## Ba2TiSnO6 (Fm-3m, #225), neutral interstitial H atom, periodic cell with 40 atoms
PBEsol results
remark: doubtful: the moment doesn't fit the electron count, so bands are partly filled on this k-mesh
net spin magnetic moment per cell: 0.780 μ_B
maximum atom-resolved spin moment: 0.190 μ_B

## Ge2SSe (P21/c, #14)
rev-vdW-DF2 results
hole effective mass mh* harmonically averaged over directions: 0.425 mₑ

## MnAu4Ag (P4/mmm, #123), Mo atom occupying a Mn lattice site, site fraction 1/4
MACE-MPA-0 (machine-learned potential) results
remark: not the ground state
energy of substitution: 1.85 eV

## PdAuAg4 (C2/m), (100) surface, 17.0 Å film
r2SCAN+SOC results
density of states within about 0.2 eV of the Fermi energy: 0.267 states/eV per atom

## KVCl6 (F-43m, #216), (110) surface plane, film 6.8 angstroms in thickness
r2SCAN+D3(BJ)-ATM results
ionisation energy: 7.44 eV

## SrCaNI (R-3m, #166)
PET-OMat-S+D3(BJ) (machine-learned potential) results
incompressibility: 50 GPa

## MgHg3S3Se (R3m, #160)
HSE06 results
theoretical band gap: 0.49 eV

## Ga3AlSb4 (Amm2)
r2SCAN results
cell parameter a: 4.349 Å
b: 8.693 Å
unit-cell parameter c: 12.28 Å

## LiAgPbMnCl6 (R3, #146)
PBEsol results
incompressibility: 29 GPa

## RuOsTe4 (P2/m, #10)
HSE06 results
theoretical largest Eg near the Fermi energy: 1.097 eV
theoretical E_LUMO − E_HOMO: 1.097 eV

## W6Ag (R-3)
PBEsol results
density of states within about 0.2 eV of the Fermi energy: 0.582 states/eV per atom
G_VRH: 112.5 GPa
Young's modulus (Voigt–Reuss–Hill average): 298.9 GPa
c11: 455.6 GPa
c12: 214.2 GPa
c13: 192.9 GPa

## AgCuFe2O4 (P-6m2, #187), Mn atom occupying an Ag lattice site, site fraction 1/4
PBEsol results
remark: doubtful: it relaxed to a cell whose proportions differ from the given one's by over 8%
density of states within about 0.4 eV of the Fermi energy: 0.647 states/eV per atom
spin polarization near the Fermi level: -82.14 %
net spin magnetic moment per cell: 12.27 μ_B
maximum atom-resolved spin moment: 3.367 μ_B

## VAgGa (P4/nmm, #129), Mo atom occupying a vanadium lattice site, site fraction 1/8
PBEsol results
density of states within about 0.4 eV of the Fermi energy: 0.477 states/eV per atom

## Cs2SrCdAs2 (P-4m2, #115), P atom occupying an As lattice site, site fraction 1/16
r2SCAN results
energy of substitution: 0.30 eV

## La9AlSn2 (P4/mmm, #123), In atom occupying a Sn lattice site, site fraction 1/4
r2SCAN+D3(BJ)-ATM results
density of states within about 0.4 eV of the Fermi energy: 1.129 states/eV per atom

## Pb2Sn3HgTe6 (P-1, #2), neutral vacant Te site (next to 2 Hg, 1 Pb and 3 Sn), periodic cell with 36 atoms
LDA results
density of states within about 0.4 eV of the Fermi energy: 0.293 states/eV per atom

## TiTa2NbC4 (P4mm), Zr substituting for Ta (site 1 of 2), 1 in 8
AM05 results
remark: doubtful: it includes the strain energy of another functional's geometry
energy of substitution: -0.35 eV

## CdHg3BeSTe4 (Pm, #6)
r2SCAN results
heat of formation: -0.27 eV per atom

## Fe4CoPt3 (I4/mmm, #139), (100) surface plane, film 7.5 angstroms in thickness
PBEsol results
theoretical band gap: 0.00 eV

## LiCa2ReO6 (C2/m, #12), neutral antisite Re on the Li sublattice, periodic cell with 40 atoms
MVS results
theoretical largest Eg near the Fermi energy: 1.601 eV
theoretical E_LUMO − E_HOMO: 0.025 eV

## zincblende SiGe, Zn atom occupying a Si lattice site, site fraction 1/27
HSE06 results
theoretical largest Eg near the Fermi energy: 0.541 eV
maximum atom-resolved spin moment: 0.136 μ_B
experiment: Si0.5Ge0.5 (alloy, amorphous): optical gap = 1.43 eV (film, hydrogenated a-Si,Ge:H, about 50 at.% Ge, magnetron sputtered, Tauc plot)

## TiTa2Sb (P42/mmc), Mg substituting for Ti, 1 in 8
r2SCAN results
density of states within about 0.4 eV of the Fermi energy: 0.845 states/eV per atom

## Ti2VO6 (Pnnm, #58)
r2SCAN results
maximum atom-resolved spin moment: 0.793 μ_B

## InCu3O2 (Cmce)
MACE-MPA-0 (machine-learned potential) results
remark: doubtful: it relaxed to a cell whose proportions differ from the given one's by over 8%
mean atomic volume: 16.0 Å³ per atom